Simulation summary

| Formula | Space group | System | Method | Result |
|---|---|---|---|---|
| CaAu2Zn2Ga2 | R-3m | silver incorporated on the zinc sublattice (AgZn), on 1 of 8 sublattice sites | DFT-r2SCAN | lattice constant a 4.388 Å; lattice constant c 24.03 Å; mean distance from the doped site to its 11 nearest neighbours 2.943 Å; change in volume per atom -0.803 % |
| ordered Mg0.25Cd0.5Hg0.25S | I-42m | arsenic incorporated on the sulfur sublattice (AsS), on 1 of 16 sublattice sites | PET-OMat-S (machine-learned potential) | substitution energy 2.01 eV |